{"compound": "triclinic C13H15N5O2S", "space_group": "#2", "method": "r²SCAN+rVV10", "effective electron mass at 5° to the a direction [m0]": 8.1, "effective electron mass at 7° to the b* axis [m0]": 12}